First-principles data

H-covered Al0.25Ga0.75N(0001), band of the Ga-H stretch of GaH bonded to three N (2 modes per cell) at the reacting site before the step H* + H* → H2(g) (at two neighbouring top atoms (Ga-H and Ga-H); with H on three top atoms in four), 1.0 nm² cell by r²SCAN+rVV10 -> lowest harmonic frequency in the band 2003 1/cm, ν̃_harm of the band's highest-wavenumber component 2011 1/cm
R3m InGaZnO4 with 25% of the Zn atoms replaced by B (3.1×10²¹ cm⁻³), crystal with Ga and Zn in separate layers, periodic array of neutral dopants, at the undoped r2SCAN lattice, site symmetry m, no spin-orbit coupling by HSE06 on r²SCAN geometries (remark: not checked against measurements; the host is distorted throughout the cell; another form is close in energy, and other methods may prefer it) -> free electrons per dopant 1